DFT results

1. Bi2Br5Cl, 2D slab: WC (remark: doubtful) ionisation energy 7.36 eV
2. CdI2-type germanium diiodide, 2D slab, layer count 3: rev-vdW-DF2 ionisation energy 5.94 eV
3. MgAs2O6 [P42/mnm], (100) facet, 6.7 Å slab: r2SCAN meta-GGA ionisation energy 8.81 eV
4. corundum-type indium(III) oxide, (0001) facet, 9.7 Å slab: AM05 ionisation energy 6.52 eV; vs observed: In2O3 (Ia-3): ionisation energy 8.15 eV
5. Ge3Si3P4As2 [Cm], 2D slab, 1L: PBE+D3(BJ) (remark: doubtful) ionisation energy 5.48 eV
6. calcium gallium arsenide (CaGa2As2) [R-3m], (11-20) facet, 4.0 Å slab: DFT (PBEsol) ionisation energy 4.11 eV
7. wurtzite InSb [P63mc], (11-20) surface, 9.4 Å film: HSE06 hybrid DFT ionisation energy 5.14 eV; vs observed: InSb (F-43m): ionisation energy 4.77 eV
8. chalcopyrite NaPN2 [I-42d], (110) facet, 7.0 Å slab: DFT (PBEsol) ionisation energy 5.22 eV
9. Ga5P3As2 [I-4m2], (100) facet, 4.0 Å slab: r2SCAN meta-GGA ionisation energy 5.53 eV
10. SnSSe [P63mc], 2D slab, layer count 4: optB86b-vdW (remark: doubtful) ionisation energy 6.49 eV
11. yttrium scandium indium nitride (YScInN3) [C2/m], (100) facet, 9.8 Å slab: DFT (PBEsol) ionisation energy 3.33 eV
12. GaAl3PAs3 [Cm], (010) facet, 10.0 Å slab: PBE+D3(BJ) ionisation energy 5.31 eV
13. cadmium(II) chloride [R-3m], 2D slab, 1L: r2SCAN+D3(BJ) ionisation energy 8.36 eV
14. silver copper sulfide [Cmcm], (010) facet, 13.4 Å slab: HSE06 hybrid DFT ionisation energy 5.50 eV
15. chalcopyrite MgSiAs2 [I-42d], (110) surface, 6.3 Å film: WC ionisation energy 4.99 eV
16. ScIn3Te4, (100) film, about 8 Å thick, with S for the outermost Te: DFT (PBE) ionisation energy 5.62 eV
17. gallium aluminum phosphide (Ga2AlP3) [P3m1], (11-20) facet, 7.7 Å slab: DFT (PBE) ionisation energy 5.49 eV
18. alpha-CsSO2F [Pnma], (010) surface, 9.5 Å film: DFT (PBEsol) ionisation energy 6.33 eV
19. CdI2-type tin(IV) selenide, 2D slab, 1L: r2SCAN meta-GGA ionisation energy 6.29 eV
20. titanium tungsten oxide (TiWO5) [Pmn21], (100) facet, 7.6 Å slab: DFT (PBEsol) ionisation energy 6.97 eV
21. MoSeS, sheet: DFT (PBE) ionisation energy 5.55 eV
22. Ba3ZnP2S [P4/mmm], (110) facet, 9.9 Å slab: DFT (PBE) ionisation energy 3.34 eV
23. monoclinic zirconium dioxide, (001) facet, 5.2 Å slab: DFT (PBEsol) ionisation energy 7.13 eV
24. indium gallium aluminum nitride (InGa4AlN6) [Cm], (010) facet, 14.7 Å slab: DFT (PBE) ionisation energy 6.01 eV